## TiCl3(OH)(H2O)2⁻ (aq), octahedral, spin multiplicity 2
ωB97M-V/SMD//B3LYP-D4 with no outer waters results
smallest Ti–Cl Wiberg bond index (WBI): 0.49
largest Ti–Cl Wiberg bond order: 0.57
WBI(Ti–OH): 0.94
lowest Ti–OH2 Wiberg bond index: 0.24
max. WBI(Ti–OH2): 0.28